Simulation summary

crystal & space group & functional & remark & result \\
\hline
monoclinic Ni$_2$ScY$_2$ & C2/m, no. 12 & r²SCAN & metallic, and in good metals electrons carry most of the heat & B/G ratio 2.72; longitudinal wave velocity 4.44 km s⁻¹; sound velocity v$_T$ (shear mode) 2.20 km s⁻¹; mean sound speed 2.47 km s⁻¹; Debye temperature T$_D$ 266 K; minimum phonon thermal conductivity 0.64 W/(m·K) \\
monoclinic ScCsP$_2$Se$_3$S$_4$ & C2, no. 5 & r2SCAN+rVV10 & - & energy offset between the first and second valence bands 0.06 eV \\
triclinic Fe$_{22}$Ca$_2$O$_{33}$ & P1, no. 1 & HSE06 & - & calculated direct gap E$_g$^dir 1.08 eV \\
rhombohedral Mg$_3$SrCs$_4$F$_{12}$ & R$\bar{3}$m, no. 166 & r²SCAN & - & conduction-band effective mass 0.46 m₀ \\
trigonal ZnBa$_3$Sb$_2$O$_9$ & P$\bar{3}$m1, no. 164 & r2SCAN shifted to the HSE06 gap & - & RI (long-wavelength limit) 2.05; ε$_{inf}$ 4.20; refractive index at 589 nm 2.16; Δn(λ → ∞) 0.022; 589 nm birefringence 0.013; E$_{onset}$ (direct absorption, α = 1/μm) 2.28 eV \\
rhombohedral Sc$_3$MnRb$_3$Te$_8$ & R$\bar{3}$m, no. 166 & r2SCAN+rVV10 & - & average Bader volume of Rb 29.7 Å3; average Bader volume of Mn 13.6 Å3; average Bader volume of Sc 11.7 Å3; average Bader volume of Te 45.5 Å3 \\
Mg7Cu & P-6m2 & r²SCAN & - & reflectance at 450 nm 89 %; reflectance at 550 nm 89 %; reflectance at 633 nm 88 %; reflectance at 650 nm 88 % \\
orthorhombic Zn$_3$Ag$_2$Rh & Cmmm, no. 65 & r²SCAN & - & average net Bader charge per Rh atom -0.59 e; average net Bader charge per Ag atom -0.23 e; average net Bader charge per Zn atom 0.35 e \\
tetragonal CrRb$_2$Cl$_5$ & P4/mmm, no. 123 & HSE06 & - & calculated direct gap E$_g$^dir 3.00 eV \\
monoclinic Cu$_2$PdLa$_2$ & C2/m, no. 12 & r²SCAN & - & real part of the dielectric constant at a wavelength of 633 nm -6.4; optical dielectric constant (imaginary part, 633 nm) 11 \\
orthorhombic Al$_3$Sr$_3$Ge$_2$ & Cmcm, no. 63 & r²SCAN & - & real part of the dielectric constant at a wavelength of 633 nm 6.4; optical dielectric constant (imaginary part, 633 nm) 16 \\
Na3UPu2S6 & C2/m & r²SCAN & - & magnetic moment 1.08 μ_B/atom \\
Ce$_2$AgBr$_8$ & C2/m, #12 & r2SCAN+rVV10 & - & d$_{NN}$(Ag–Br) 2.70 Å; d$_{NN}$(Ce–Br) 2.89 Å \\
triclinic C$_{28}$H$_{26}$N$_4$O$_4$ & P$\bar{1}$, no. 2 & r2SCAN+rVV10 shifted to the HSE06 gap & - & refractive index for 589 nm light polarised at an angle of 37° to the b-axis 1.62; index of refraction at 39° to the a-axis for a wavelength of 589 nm 1.77; refractive index at 49° from [001] at a wavelength of 589 nm 2.23 \\
orthorhombic VZnFrF$_6$ & Imma, no. 74 & r2SCAN+U & - & energy separation to the next valence band of the same spin 0.01 eV \\
orthorhombic GaRh$_2$Sc$_6$ & Immm, no. 71 & r²SCAN & - & interband imaginary permittivity ε″ at 3 eV 12; interband imaginary permittivity ε″ at 5 eV 8.3 \\
Rb2NiPd2O6 & C2/m & r2SCAN+U & - & energy above the hull (EAH) 0.0 meV per atom; D$_{calc}$ 5.69 g/cm³ \\
monoclinic RuHgF$_5$ & C2/c, no. 15 & r2SCAN+rVV10 & - & hole effective mass m$_h$* at 21° from the (100) normal 1.9 m₀; hole effective mass at 16° from [10$\bar{1}$] 40 m₀ \\
hexagonal SnIn$_4$Sr & P6/mmm, no. 191 & r²SCAN & - & optical absorption per unit volume of a small spherical particle in water between 400 and 700 nm 8.0 μm²/μm³; optical absorption per unit volume of a small spherical particle in water between 700 and 1350 nm 2.1 μm²/μm³ \\
orthorhombic SnCo$_2$Ti$_2$ & Cmmm, no. 65 & r²SCAN & - & density of states at the Fermi energy 0.60 per eV per atom \\
AlSnS2 & R-3m & r²SCAN & - & d$_{NN}$(Al–S) 2.39 Å; d$_{NN}$(Sn–S) 2.74 Å \\
monoclinic C$_2$H$_3$ON$_5$ & P2$_1$/m, no. 11 & r2SCAN+rVV10 & - & energy offset between the first and second valence bands 0.00 eV \\
monoclinic ThLi$_2$Cl$_8$ & C2/m, no. 12 & r2SCAN+rVV10 & - & calculated direct gap E$_g$^dir 2.99 eV; bandgap calculated with spin–orbit coupling (SOC) 2.86 eV \\
CsPo2O6 & Fd-3m & r²SCAN & - & elastic modulus c$_{11}$ 158 GPa; elastic modulus c$_{12}$ 55.7 GPa; elastic modulus c$_{44}$ 63.6 GPa \\